Compound, Space group, System, Method, Static frequency of the lowest Γ-point optical phonon at 300 K from SCPH with a machine-learned potential [cm^-1]
Cu8In6RhSnO16, R-3m, temperature: 300, "PET-OMAD, anharmonic (SCPH), static frequency at 300 K, on a structure that the potential relaxed and DFT didn't", 33
BaCl2, R-3m, temperature: 300, "PET-OMAD, anharmonic (SCPH), static frequency at 300 K, on a structure that the potential relaxed and DFT didn't", 33